Computed values

Ta₃MoGa₂C₂ (11-20) (P3m1, trigonal), 7.7 Å film
functional: HISS+SOC
workfunction: 4.0 eV

Cs₄IrS₃O (P1, triclinic)
functional: DFT-LDA
remark: not the ground state; doubtful: the smearing may have much effect on the result
largest atomic spin magnetic moment: 1.017 μB

NbIrCuAl (F-43m), (110) surface, 8.7 Å film
functional: DFT-LDA
remark: doubtful: it includes the strain energy of another functional's geometry
surface formation energy: 2.5 J m⁻²

MgV4AlC2 (P-6m2)
functional: PET-OMat-S (machine-learned potential)
remark: without LO-TO splitting
highest Γ-point phonon frequency: 680 cm-1

Hf3Co4Ge2Si2 (Immm)
functional: GGA-PBEsol
E_form: -0.8 eV atom⁻¹

La2RuIr3 (P63/mmc), (10-10) surface, 4.7 Å film
functional: HSE
remark: doubtful: it includes the strain energy of another functional's geometry
surface formation energy: 1.6 J m⁻²

La₆SnO₁₂ (R-3, rhombohedral)
functional: r²SCAN
electronic DOS in a window of about ±0.4 eV centered on the Fermi energy: 1.003 states/eV per atom

Nb₂RuAl₃ (10-10) (P6₃/mmc, hexagonal), 8.9 Å film
functional: HSE
remark: doubtful: it includes the strain energy of another functional's geometry
surface formation energy: 1.8 J m⁻²

half-Heusler HfPtPb (F-43m, cubic)
functional: GGA-PBEsol
volume: 22 Å³/atom

NbV₅W₄ (110) (P4/mmm, tetragonal), 8.6 Å film
functional: BLYP
remark: doubtful: it includes the strain energy of another functional's geometry
surface formation energy: 2.2 J m⁻²

AuCu₂Zn (P4/mmm, tetragonal), neutral Cu-site vacancy (VCu), 32-atom cell
functional: r²SCAN
electronic DOS in a window of about ±0.4 eV centered on the Fermi energy: 0.288 states/eV per atom

Ta₃AlB₈ (P6/mmm, hexagonal), neutral Al-site vacancy (VAl), 48-atom cell
functional: r²SCAN
average outward breathing displacement of the defect's nearest neighbours: -0.004 Å
max. displacement of host atoms: 0.050 Å

MgZn7O8 (C2/m), Cd substituting for Zn (site 1 of 4), 1 in 21
functional: HSE
theoretical largest gap near EF: 2.830 eV
theoretical energy of the lowest unoccupied state relative to the highest occupied state: 2.830 eV

AgCuIn4 (Cccm), neutral In vacancy (site 1 of 2), 36-atom cell, from the pure elements
functional: PET-OMAD-S (machine-learned potential)
formation energy E_f: 0.7 eV

Cd₃Zn₄S₇ (Cm, monoclinic), neutral Zn-site vacancy (VZn) (site 2 of 4), 28-atom cell
functional: DD-RSH-CAM
remark: doubtful
total magnetic moment per cell: 2 μB

CuSbSe (100) (Pmn2₁, orthorhombic), 7.7 Å film
functional: GGA-PBEsol
workfunction: 4.6 eV